According to LDA, trigonal Hf5S2Se6Te2 (space group No. 156) (remark: doubtful: it includes the strain energy of another functional's geometry) has a formation energy of -1.29 eV per atom.